Simulation summary

Q: What does HISS give for the point defect P_{Hf} in monoclinic HfO2 (#14) (net spin 0 μB at charge +1 and 1 μB at charge 0, in a metastable form at charge 0) (remark: one charge is never the lowest (negative U))?
A: The mass-weighted lattice relaxation ΔQ between the +1 and 0 charge states is 3.54 amu^½ Å and the largest shift in atomic position between the relaxed +1 and 0 charge states is 0.23 Å.

Task: estimate the HISS result for Ge on N's site in β-Si3N4 (P63/m) (on the N site with 3 Si neighbours at a mean 1.73 Å, net spin 1 μB at charge +2 and 0 μB at charge +1) (remark: one charge is never the lowest (negative U)).
Answer: mass-weighted lattice relaxation ΔQ between the +2 and +1 charge states 1.34 amu^½ Å and largest shift in atomic position between the relaxed +2 and +1 charge states 0.12 Å